BaIn<sub>2</sub>O<sub>4</sub> (Fd-3m), at a pressure of 4.5 GPa by r²SCAN → low-frequency dielectric constant 10.0
CdHgS<sub>4</sub>Zn<sub>2</sub> (I-42m) by PET-OMat-S (machine-learned potential) → C<sub>44</sub> 33.27 GPa, ν<sub>H</sub> 0.320, longitudinal wave velocity of the polycrystalline aggregate 4.223 km s⁻¹, aggregate shear-wave velocity V<sub>S</sub> 2.171 km s⁻¹, elastic Debye temperature θ<sub>D</sub> 253.9 K
Al<sub>5</sub>AsP<sub>3</sub>Sb (R3m) by HSE06 → calculated band gap E<sub>g</sub> 0.74 eV
Ge<sub>5</sub>SSe<sub>2</sub>Te<sub>2</sub> (R3m), -1% biaxial strain parallel to (0001) by r²SCAN → calculated E<sub>g</sub> (direct) 0.702 eV